Simulation summary

compound; symmetry; case; functional; mean transverse strain [%]
rhombohedral TlGeI3; No. 160; -0.8% axial strain in the [0001] direction; r2SCAN; 0.090
K2TaNbO6; P4/mmm; +1.2% uniaxial strain along [001]; PBE; -0.185
tetragonal TiNbO4; No. 119; +0.8% axial strain in the [110] direction; r2SCAN; -0.356
trigonal Pt3TeSe5; No. 157; +1.5% axial strain in the [11-20] direction; rev-vdW-DF2; -0.589
Mg2TiSiO6; R3; +1% uniaxial strain along [0001]; PBE; -0.153
β-Sn3N4; P63/m; +0.75% uniaxial strain along [0001]; PBE; -0.207
rhombohedral barium titanate; -; -1% axial strain in the [0001] direction; PBE; 0.092
hexagonal NiPt; No. 187; +3.6% axial strain in the [0001] direction; PBEsol; -0.964